Compound	Case	Functional	Remark	Result
a free-standing (101) film of 8 cation layers cut from polar orthorhombic (Pca21) Hf0.5Zr0.5O2	polar axis c, Hf and Zr in alternate planes, with 3 × (O replaced by 2 F) on each face per 37 Å² cell	r2SCAN+rVV10	not checked against measurements; includes the effect of the field from its faces' net charge	area-normalized excess energy ΔE/2A (average of both faces, relative to the crystal and free HF and H$_{2}$O at 0 K) -0.816 J m⁻²; energy with respect to the bulk monoclinic (P21/c) phase and isolated HF and H$_{2}$O molecules at 0 K -195.5 meV per cation; reaction energy ΔE$_{r}$ of the pristine film with HF, releasing H$_{2}$O, per O replaced by 2 F (negative if favourable) -2.314 eV
a free-standing (111) film of 2 cation layers cut from polar orthorhombic (Pca21) ZrO2	polar axis c, in-plane lattice relaxed, with areas as cut, bare, faces named by its polarization as cut	LDA on r2SCAN+rVV10 geometries	not checked against measurements; the film left that phase as it relaxed, and what it became depends on the search	surface excess energy per unit area relative to the parent crystal, averaged over both sides 0.953 J m⁻²; energy above the bulk monoclinic (P21/c) polymorph 720.7 meV per cation; vacuum level of the positively polarized surface relative to the negatively polarized surface -0.34 eV
a free-standing (011) film of 8 cation layers cut from polar orthorhombic (Pca21) HfO2	polar axis c, with 2 × (F⁻ added on the positive face and O replaced by F on the negative face) per 37 Å² cell	r2SCAN+rVV10	not checked against measurements; includes the effect of the field from its faces' net charge; it may have no barrier to the lower form; only metastable	area-normalized excess energy ΔE/2A (average of both faces, relative to the crystal and free HF and H$_{2}$O at 0 K) 0.958 J m⁻²; energy with respect to the bulk monoclinic (P21/c) phase and isolated HF and H$_{2}$O molecules at 0 K 322.2 meV per cation; E − E$_{min}$ (E$_{min}$: lowest energy found for this film) 33 meV per cation